DFT results

Calculations on a defect pair of Hf on the In site and Zn on the Ga site in InGaZnO4 (space group No. 10) (Ga and Zn ordered in rows, charge +1, spin 1/2, on the In site with 6 O at a mean 2.19 Å, about Cs symmetry, nucleus: Zn with 4 O at 1.96 to 1.99 Å, part of the defect, 2.64 Å from the atom with the most spin) with r2SCAN on HSE06 geometries yield a ⁶⁷Zn quadrupolar coupling constant C_Q of 4.76 MHz and a net unpaired spin inside the atomic Voronoi polyhedron of 0.013 electrons.